| compound | symmetry | system | functional | remark | result |
|---|---|---|---|---|---|
| (110) PtRhFeMg surface | F-43m, #216 | slab thickness = 6.4 Å | r2SCAN meta-GGA | - | mean density of states in a window of roughly ±0.2 eV centred on EF 0.519 states/eV per atom; spin polarization near EF -45.71 %; maximum spin magnetic moment on a single atom 3.501 μ_B |
| Ti3Mo2 | R-3m | (0001) surface, 9.1 Å film | N12 | - | mean density of states in a window of roughly ±0.2 eV centred on EF 1.387 states/eV per atom |
| Au2YbSi2 | - | slab cut parallel to the (100) plane, thickness ≈ 11 Å | DFT (PBEsol) | doubtful | mean density of states in a window of roughly ±0.2 eV centred on EF 1.589 states/eV per atom |
| (100) PtRh2V surface | Ama2, #40 | slab thickness = 6.5 Å | r2SCAN meta-GGA | - | mean density of states in a window of roughly ±0.2 eV centred on EF 1.280 states/eV per atom |
| (100) In5Ti2 surface | P4/mbm, #127 | slab thickness = 14.9 Å | HSE06 hybrid DFT | - | mean density of states in a window of roughly ±0.2 eV centred on EF 0.603 states/eV per atom |
| VTe2 | R3m | sheet, 3 layers | rev-vdW-DF2 | - | mean density of states in a window of roughly ±0.2 eV centred on EF 0.374 states/eV per atom; spin polarization near EF -35.99 %; maximum spin magnetic moment on a single atom 0.921 μ_B |
| Fe3Pt4Ni2 | C2/m | (100) surface, 3.9 Å film | DFT (PBEsol) | - | mean density of states in a window of roughly ±0.2 eV centred on EF 1.074 states/eV per atom; spin polarization near EF -55.37 % |
| (110) InPt2Sc surface | P4/mmm, #123 | slab thickness = 17.0 Å | r2SCAN meta-GGA | - | mean density of states in a window of roughly ±0.2 eV centred on EF 0.381 states/eV per atom |
| (11-20) AlPtLa2 surface | R3m, #160 | slab thickness = 9.1 Å | optPBE-vdW | - | mean density of states in a window of roughly ±0.2 eV centred on EF 1.037 states/eV per atom |
| (010) Zn3Ir3Mg2 surface | Amm2, #38 | slab thickness = 17.8 Å | r2SCAN meta-GGA | - | mean density of states in a window of roughly ±0.2 eV centred on EF 0.485 states/eV per atom |
| (10-10) PdZrSi surface | P-62m, #189 | slab thickness = 17.1 Å | DFT (PBEsol) | - | mean density of states in a window of roughly ±0.2 eV centred on EF 0.566 states/eV per atom |
| (11-20) In4Ag2RhBa surface | R-3m, #166 | slab thickness = 11.5 Å | BEEF-vdW | doubtful | mean density of states in a window of roughly ±0.2 eV centred on EF 0.437 states/eV per atom |
| LaAu | Pnma | - | r²SCAN+D3(BJ)-ATM | - | mean density of states in a window of roughly ±0.2 eV centred on EF 0.783 states/eV per atom |
| Ir2Mo | Cmcm, #63 | - | HSE06 hybrid DFT | - | mean density of states in a window of roughly ±0.2 eV centred on EF 0.514 states/eV per atom |
| (100) AgMgBa surface | I4/mmm, #139 | slab thickness = 4.7 Å | PBEsol+D3(BJ) | - | mean density of states in a window of roughly ±0.2 eV centred on EF 0.702 states/eV per atom |
| (10-10) C14 Laves phase Tc2Sc surface | P63/mmc, #194 | slab thickness = 4.5 Å | DFT (PBEsol) | - | mean density of states in a window of roughly ±0.2 eV centred on EF 1.421 states/eV per atom |
| PdBr3 | C2/m, #12 | - | HSE06+D3(BJ) | - | mean density of states in a window of roughly ±0.2 eV centred on EF 0.644 states/eV per atom |
| Ta3CSe3 | R-3 | sheet, 2 layers | r²SCAN+D3(BJ) | - | mean density of states in a window of roughly ±0.2 eV centred on EF 0.398 states/eV per atom |
| CuPt6Co5 | - | slab cut parallel to the (010) plane, film thickness ca. 11 Å, Miller indices {110} referred to the underlying tetragonal lattice | r2SCAN meta-GGA | - | mean density of states in a window of roughly ±0.2 eV centred on EF 0.779 states/eV per atom; spin polarization near EF -57.68 %; maximum spin magnetic moment on a single atom 2.274 μ_B |
| (110) Ru2Sc3Mg surface | P4/mmm, #123 | slab thickness = 4.5 Å | r²SCAN+D3(BJ)-ATM | doubtful | mean density of states in a window of roughly ±0.2 eV centred on EF 0.717 states/eV per atom |
| ZnAgPdBa | - | slab cut parallel to the (11-20) plane, approximately 9 Å thick, with Cu on the outermost Ag sites | r2SCAN meta-GGA | - | mean density of states in a window of roughly ±0.2 eV centred on EF 0.338 states/eV per atom |
| (11-20) Sc2SbSe surface | P-6m2, #187 | slab thickness = 3.9 Å | r²SCAN+SOC | - | mean density of states in a window of roughly ±0.2 eV centred on EF 0.610 states/eV per atom |
| (010) TiNb5C6 surface | C2/m, #12 | slab thickness = 4.7 Å | BEEF-vdW | - | mean density of states in a window of roughly ±0.2 eV centred on EF 0.676 states/eV per atom |
| (11-20) Nb2C surface | P-3m1, #164 | slab thickness = 6.2 Å | DFT (PBEsol) | - | mean density of states in a window of roughly ±0.2 eV centred on EF 0.870 states/eV per atom |
| In2Ag6Au3 | - | slab cut parallel to the (001) plane, thickness ≈ 10 Å, indices referred to the ordered cell | LDA (VWN) | doubtful | mean density of states in a window of roughly ±0.2 eV centred on EF 0.301 states/eV per atom |
| (10-10) Ga2Pd2ScLa surface | P-3m1, #164 | slab thickness = 3.8 Å | r2SCAN meta-GGA | doubtful | mean density of states in a window of roughly ±0.2 eV centred on EF 1.171 states/eV per atom |
| RhAl3 | P63/mmc | (11-20) surface, 8.5 Å film | MS0 | - | mean density of states in a window of roughly ±0.2 eV centred on EF 0.327 states/eV per atom |
| Mo3W4 | C2/m, #12 | - | LDA (VWN) | - | mean density of states in a window of roughly ±0.2 eV centred on EF 0.542 states/eV per atom |
| (100) Sn2AgPdLa surface | P4/nmm, #129 | slab thickness = 4.6 Å | r2SCAN meta-GGA | - | mean density of states in a window of roughly ±0.2 eV centred on EF 0.687 states/eV per atom |
| WTaN2 | Cmc21, #36 | - | r2SCAN meta-GGA | - | mean density of states in a window of roughly ±0.2 eV centred on EF 0.425 states/eV per atom |
| (001) Sn4Pt3 surface | C2/m, #12 | slab thickness = 5.4 Å | r2SCAN meta-GGA | doubtful | mean density of states in a window of roughly ±0.2 eV centred on EF 0.615 states/eV per atom |
| GdFe2B2 | I4/mmm | (101) surface, 6.7 Å film | r2SCAN meta-GGA | - | mean density of states in a window of roughly ±0.2 eV centred on EF 0.396 states/eV per atom; spin polarization near EF 24.88 %; maximum spin magnetic moment on a single atom 6.954 μ_B |